First-principles data

With AM05, we obtain for a neutral Ga vacancy (site 1 of 2) in In3Ga2Al2P7 (R3m) (42-atom cell, from the pure elements) (remark: doubtful: it includes the strain energy of another functional's geometry) a formation energy of 3.3 eV.
Calculations on a neutral W-on-Pd antisite (site 1 of 5) in WPd12Sn3 (P4/mmm) (32-atom cell, from the pure elements) with MACE-MPA-0 (machine-learned potential) yield a formation energy of 0.6 eV.
With r2SCAN, we obtain for MnCo<sub>4</sub>Pd (P2/m) a net magnetic moment of 1.9 μB per atom.
Calculations on Pb substituting for Ga in Co3GaAl2 (P4/mmm) (1 in 4) with r2SCAN+rVV10 yield a density of states within about 0.4 eV of the Fermi level of 0.426 states/eV per atom, a spin polarisation near the Fermi level of 18.35 %, a net spin moment of the cell of 4.16 μB and a largest spin moment on one atom of 0.691 μB.